First-principles data

ZnSnSbP (Cc) / r2SCAN+rVV10 (remark: without LO-TO splitting) / highest-frequency Γ mode without LO–TO splitting 331 cm⁻¹
Sr3Ta6Si4O26 (P-62m) / DFT (r2SCAN) / minimum Si–O interatomic distance 1.61 Å / minimum Ta–O interatomic distance 1.92 Å / minimum Sr–O interatomic distance 2.74 Å
Pr2O2S (P-3m1), absolute temperature 300 K / DFT (r2SCAN) / cubic anharmonicity of the forces at classical thermal amplitudes as a percentage of the harmonic term 15 / four-phonon scattering as a percentage of all scattering of heat-carrying phonons 4 / percentage contribution of tunneling to thermal conductivity 1
MgZn7Se8 (F-43m) / DFT (r2SCAN) (remark: signs depend on the cell's orientation) / piezoelectric modulus d14 0.8 pC/N